Simulation summary

Compound & Symmetry & System & Functional & Remark & Result \\
\hline
SiO2(101) (α-cristobalite, 4.9 single silanols/nm²) & - & band of the Si-O stretch of OH bonded to Si (mixed with the motion of the slab's own bonds; the higher in wavenumber of 2 such; 2 modes per cell) at the reacting site before the step O-HfCl3* + glycol → O-HfCl2(OCH2CH2OH)* + HCl (earlier: HfCl4 binds at O-H and loses Cl as HCl), 1.6 nm² surface cell & r2SCAN+rVV10 & such values missed their lab check in r2SCAN+rVV10 & harmonic wavenumber of the lowest mode in the band 967 cm⁻¹; position of the band's highest-lying mode in the harmonic approximation 990 cm⁻¹; harmonic frequency (E ⊥ surface) 974 cm⁻¹; band position (harmonic, electric vector parallel to the surface) 985 cm⁻¹ \\
clean Si-Co-Si trilayer-terminated CoSi2(111) & - & B atom (bonded to 3 H, and to Si and Co of the surface) of intact adsorbed BH3, surface concentration Γ = 0.91 nm⁻² & r2SCAN+rVV10 & - & shortest B–H bond 1.20 Å; largest bond length d(B–H) 1.39 Å; adsorbate–substrate bond distance d(B–Si) 2.04 Å; adsorbate–substrate bond distance d(B–Co) 2.29 Å; perpendicular height above the outermost heavy atom of the adsorbate-free substrate 1.6 Å \\
unmodified aluminum (111) & - & ordered monolayer of the phosphonic acid C7H9O3P (R-PO(OH)2 → RPO3H* + ½ H2, R = benzyl), 3.63 molecules per square nanometre, with 1 in the computational cell & rev-vdW-DF2 & this kind of calculation missed its lab check; such changes were mostly too negative; a thicker slab binds a little more weakly & work function change upon coating -1.48 eV \\
Si2N2O & Cmc21 & F on O's site next to F on O's site, charge -1, spin 1/2, about Cs symmetry, nucleus: Si with 3 N at 1.77 to 1.80 Å and 2 F at 1.89 to 1.91 Å, with the most spin, mean of 2 alike & hybrid DFT (HSE06) & this charge is never the stable one; the isotropic part lacks core polarization & eigenvalue of A(²⁹Si) closest to zero -264 MHz; intermediate-magnitude principal value of the ²⁹Si hyperfine tensor -265 MHz; largest-magnitude principal value of the ²⁹Si hyperfine tensor -338 MHz \\
Ge–O bond cleavage in Ge(OH)3-OSiH3 (a cluster model of SiGe oxide) by aqueous OH⁻ & - & no additional explicit H2O molecules, 1 mol/L etchant, associative route & ωB97M-V/SMD//B3LYP-D4 & this method missed its lab check; with so few waters the barrier may be far off & gas-phase electronic term ΔE‡_gas of the Gibbs energy of activation at 25 °C 11.2 kJ mol⁻¹; continuum solvation contribution to the Gibbs energy of activation at 25 °C 28.4 kJ mol⁻¹; zero-point correction to the Gibbs free energy barrier at 25 °C -1.7 kJ mol⁻¹; thermal enthalpy part of the Gibbs energy barrier at 25 °C -3.5 kJ mol⁻¹; entropic contribution (−TΔS‡) to the Gibbs free energy of activation at 25 °C 7.6 kJ mol⁻¹ \\
(101) ZnF2 & - & reaction Zn* + F* + Hacac(g) → Zn(acac)* + HF(g) at a top Zn atom (originally bonded to 5 F), 1.32 nm² supercell & rev-vdW-DF2//r2SCAN+rVV10 & not checked against measurements & reaction energy of the ligand uptake step -0.38 eV \\
gas-phase dissociative ionization e⁻ + IrCp(vtms)(CO) → IrCp(CO) + SiMe3(vinyl)⁺ + 2 e⁻ & - & vtms: vinyltrimethylsilane & r2SCAN-D4//ωB97X-D3(BJ) & not checked against measurements; a ground state's spin is unsure & thermodynamic threshold (T = 0 K) 11.46 eV \\
In-Zn-O in the amorphous phase (In:Zn at. ratio 2:1) & - & O atom (neighbours Zn at 2.18 Å (which has 4 O), In at 2.21 Å (6 O), In at 2.23 Å (5 O), In at 2.28 Å (6 O)), sample 5, generated by quenching, no defect introduced, smeared by 1 eV, energy axis anchored to the peak position measured for ZnO & r2SCAN with half a core hole & not checked against measurements; a learned potential made the glass & oxygen K-edge photoabsorption cross section at peak 1 of 2 1.16 Mb; O K-edge XANES peak height (absolute cross section, 2nd of 2 peaks) 0.74 Mb \\